Computed values

1. SiO₂ (amorphous, free surface OH: 1.4 nm⁻²), etch step (*O)3Si(OH) + H2O(g) → (*O)2Si(OH)2 + *OH (H2O breaking the Si-O back bond), at the Si that starts bonded to O at 1.62, O at 1.63, O at 1.65 and O at 1.66 Å, whose 1.66 Å bond breaks, 1.45 nm² cell: HSE06-D3(BJ)//r²SCAN+rVV10 (remark: not checked against measurements; one patch of a glass that a learned potential made; one site of one small amorphous model; the surface is metastable, as it has a lower form) energy of adsorption before reaction (negative = favourable) -0.69 eV, ΔE_rxn from isolated reactants to product -1.72 eV